Simulation summary

Within PBE0@PBE, YInGa2N4 (I-4) is found to have a calculated smallest direct gap of 3.201 eV.

SrIn4 intermetallic (No. 139) was studied in SevenNet-0 (machine-learned potential), where its formation energy equals -0.3 eV per atom.

Within HSE06@PBE, Sr2ZrHfO6 (P4mm) is found to have a calculated band gap of 5.3 eV.

Within DFT (PBEsol), Pb2OF5 (C2/m) is found to have a mean distance from the Pb site to its first shell of neighbours of 2.226 Å.